Simulation summary

When a C atom (in a molecule with no bond to the surface; bonded to 2 H, N and C; one of 8 alike) of intact adsorbed Hf(NEt2)4 on α-cristobalite SiO2(101) surface with 4.9 single silanol groups per nm² (surface coverage 0.61 nm⁻²) is calculated with r²SCAN+rVV10 (remark: at best metastable, as a reacted form is lower), the minimum C–H bond length is 1.09 Å, the longest C–H bond is 1.10 Å, the bond length d(C-N) is 1.46 Å, the interatomic distance between bonded C atoms is 1.53 Å and the height along the surface normal, measured from the adsorbate-free slab's topmost heavy atom is 6.2 Å.
When intact adsorbed EtSH on amorphous InGaZnO4 surface with OH at an areal density of 6.9 nm⁻² (surface coverage 0.86 nm⁻²) is calculated with r²SCAN on r²SCAN+rVV10 geometries (remark: one small patch, and a learned potential made the glass; the surface is metastable, as it has a lower form), the vacuum-level shift upon adsorption (vs. the adsorbate-free surface) is -0.51 eV.